First-principles data

Crystal, Symmetry, Case, lab value, Theory, Remark, Result
intermetallic Ca3La4, -, "(101)-cut slab, roughly 11 Å in thickness, a {771} face of the cubic parent, outermost calcium substituted with barium", -, PBEsol, -, work function 2.70 eV
V4W3Cr, P4/mmm, "(110) surface, 8.5 Å film", -, HISS, -, work function 5.03 eV
titanium chromium nitride (Ti3CrN4), R-3m, "neutral Cr vacancy (V_Cr), 32-atom host supercell, chemical potentials taken from the elemental phases", -, PBEsol, -, formation energy 1.20 eV
Hf2Pd9Bi, P4/mmm, "neutral Hf-on-Pd antisite (site 2 of 4), 24-atom cell, from the pure elements", -, r²SCAN, -, formation energy 2.32 eV
anatase TiO2, I41/amd, -, "band gap = 3.2 eV (anatase, bulk)", HSE06, -, computed widest gap near the Fermi level 3.716 eV; computed gap between filled and empty levels 3.716 eV
ordered In0.4Al0.6P0.4Sb0.6, Cm, "neutral O interstitial (O_i), 30-atom host supercell, chemical potentials taken from the elemental phases", -, HSE06, doubtful: it includes the strain energy of another functional's geometry, formation energy -3.12 eV
Cs2IrOCl5, Cmcm, "(0 0 1) surface plane, 12.9-Å-thick slab", -, HSE06, -, net magnetic moment 0.22 μB/atom
IrSbP, P21/c, "(0 0 1) surface plane, 11.5-Å-thick slab", -, TASK, -, work function 4.57 eV
intermetallic Rh3Co7, Amm2, "(1 1 0) surface plane, 5.8-Å-thick slab", -, r²SCAN, -, surface energy 2.28 J/m2
CaHOF, Pmn21, "(100) surface, 10.6 Å film", -, HSE06, -, computed band gap 5.79 eV
Sc3AsTe, P21/m, "(100) surface, 12.8 Å film", -, r²SCAN, -, surface energy 0.97 J/m2
hafnium titanium carbide (HfTi2C), Cmmm, "(1 0 0) surface plane, 11.4-Å-thick slab", -, HSE06, -, work function 4.03 eV
ordered Cd0.25Hg0.75Te, R3m, "substitutional Li impurity at the Hg site (Li_Hg) (site 2 of 3), site fraction 1/12", -, r²SCAN, -, lattice constant a 4.616 Å; lattice constant c 45.46 Å; mean distance from the doped site to its 4 nearest neighbours 2.732 Å; change in volume per atom -1.413 %
intermetallic Mn3VCr3Ru, Pmmm, -, -, r²SCAN, doubtful, net magnetic moment 0.52 μB/atom
SnGe6S3Te4, Cm, "substitutional I impurity at the S site (I_S) (next to 3 Ge), site fraction 1/6", -, SevenNet-l3i5 (machine-learned potential), -, substitution energy 0.36 eV
PdV2Te6, C2/m, "sheet, 1 layer", -, LDA, -, net magnetic moment 0.23 μB/atom